Simulation summary

According to HSE06 ΔSCF on r²SCAN geometries, a Ga atom (neighbours O at 1.82, 1.83 and 1.85 Å; H at 1.62 Å; nearest metal Zn at 3.16 Å; 1.62 Å from the defect) at an O vacancy holding one H (charge -1; as H on metal; the missing O was bonded to 2 In and 1 Ga; nearest metals Ga at 1.7 Å, In at 1.9 Å, Ga at 3.3 Å, Zn at 3.6 Å and In at 3.7 Å) in low-density amorphous InGaZnO<sub>4</sub> (4.75 g/cm³) (remark: not checked against measurements; a learned potential made the glass; it may ionize in a larger cell; metals trap two of the electrons, and in HSE06 such forms are almost never as stable as charge +1; without the cell's charged background, about 0.2 eV higher per unit of positive charge) has a core-level Ga 2p binding-energy shift (relative to its element's mean in the defect-free film) of -0.34 eV.